[DD-PBE0 on HSE06 geometries] monoclinic HfO2, substitutional tungsten on the hafnium site complexed with substitutional magnesium on the hafnium site (W_Hf–Mg_Hf), charge -2, spin 1, about C1 symmetry, nucleus: Hf with 7 O at 2.06 to 2.25 Å, 3.41 Å from the atom with the most spin: net spin on the atom (in its Voronoi cell) = 0.005 electrons
[r2SCAN on HSE06 geometries] 4H-SiC (P6_3mc), substitutional magnesium on the silicon site complexed with a carbon antisite on the silicon site (Mg_Si–C_Si), 4H polytype, charge 0, spin 1, on the hexagonal site of Si and the quasi-cubic site of Si, about C1 symmetry, nucleus: Si with 4 C at 1.85 to 1.88 Å, 1.85 Å from the atom with the most spin (remark: the ground state is unsure): net spin on the atom (in its Voronoi cell) = 0.010 electrons